Calculated properties

Formula & System & Method & Remark & Result \\
\hline
180° domain wall on the (110) plane of Pca2_1 Hf0.5Zr0.5O2 & a twin that exchanges a and b, by the operation (b,a,-c), cations ordered in planes that alternate along c & LDA on r2SCAN+rVV10 geometries & not checked against measurements & wall energy 522.8 mJ/m²; E_b for whole-wall migration by one step, oxygen staying within its cation tetrahedron 90.7 mJ/m² \\
the 180° domain wall on (11-20) in wurtzite ZnO & the armchair inversion boundary, at -3% biaxial strain across the polar axis & PBEsol & not checked against measurements & wall energy 224.9 mJ/m²; Peierls barrier of the domain wall per unit area 192.5 mJ/m²; domain-to-domain polarization change, ΔP 197.4 μC cm⁻² \\